We ran DFT (r2SCAN) on a (1 1 0) slab of Au2AgZn in P4/mmm (slab thickness = 4.2 Å) and found that its average nearest-neighbour interatomic distance is 2.687 angstrom, its z_max − z_min of the slab's atomic positions is 2.625 angstrom and its separation of the closest pair of atoms is 2.636 angstrom.
When Ca4ZnSn2 in R-3m is calculated with HSEsol, the calculated occupied-unoccupied gap is 0.000 eV.
When TiCu2Ga in Fm-3m is calculated with DFT (LDA), the DOS within ~0.4 eV of EF is 0.449 states/eV per atom.
We ran DFT (r2SCAN) on gallium on the indium site in Sr3InO in Pm-3m (substitution level 1/8) and found that its DOS within ~0.4 eV of EF is 0.629 states/eV per atom.
We ran r2SCAN-L on a (1 0 0) slab of MgCd2S3 in Cmc2_1 (slab thickness = 18.4 Å) and found that its conduction band minimum below the vacuum level is 4.0 eV.
We ran DFT (r2SCAN) on selenium on the sulfur site in a sheet of CoTeS (substitution level 1/12) (remark: doubtful) and found that its electron work function is 4.5 eV.
When neutral niobium on the tungsten site in Nb4WC2N3 in P-6m2 (supercell of 40 atoms) is calculated with DFT-PBEsol, the DOS within ~0.4 eV of EF is 0.339 states/eV per atom.
We ran optB88-vdW on a (11-20) slab of PtAuAg2 in R-3m (slab thickness = 8.4 Å) (remark: doubtful: it includes the strain energy of another functional's geometry) and found that its surface energy is 1.6 J m-2.
When HfZr2Tl6Ga3 in Fmmm is calculated with PET-MAD-S 1.6 (machine-learned potential), the bulk elastic modulus is 74 GPa.
When a (1 1 0) slab of MgTaIr2 in P4/mmm (slab thickness = 6.3 Å) is calculated with DFT (LDA), the DOS within ~0.2 eV of EF is 0.849 states/eV per atom.
When the (11-20) surface of SrPb2Te3 in P-3m1 (4.6 Å film) is calculated with DFT-PBEsol, the ionization potential (IP) is 4.8 eV.
When In2Al2N3Sb in Pm is calculated with r2SCAN+SOC, the DOS within ~0.4 eV of EF is 0.124 states/eV per atom.